## triclinic Cs$_{6}$B$_{2}$AsP$_{3}$ in P1, no. 1
DFT-r2SCAN results
remark: doubtful: two programs disagree under PBEsol
mean electron mass: 0.64 m_e

## ZnLaRu2Ge2 in P4mm, on the lattice of MgLaRu2Ge2
DFT-PBEsol results
phonon-limited resistivity at 300 K: 88 μΩ cm